First-principles data

1. TlNb₈Hf₄Si₁₂Sb₈Te₄ in Cmmm, no. 65: r2SCAN+rVV10 formation energy per atom -0.57 eV atom⁻¹
2. Au₄SmSi₂ in Cmmm, no. 65: DFT-r2SCAN formation energy per atom -0.51 eV atom⁻¹
3. ScZr3C2 in P-3m1: DFT-r2SCAN formation energy per atom -0.69 eV atom⁻¹
4. Cu2CdSiS4 in I-42m: r2SCAN+rVV10 formation energy per atom -0.64 eV atom⁻¹
5. Zr₅Mg₂O₁₂ in P1, no. 1: DFT-r2SCAN formation energy per atom -3.55 eV atom⁻¹
6. BAsO3 in R3: r2SCAN+rVV10 formation energy per atom -1.86 eV atom⁻¹
7. OsRa₂O₆ in P-3m1, no. 164: DFT-r2SCAN formation energy per atom -2.06 eV atom⁻¹
8. MgGe(BO3)2 in R-3: DFT-r2SCAN formation energy per atom -2.48 eV atom⁻¹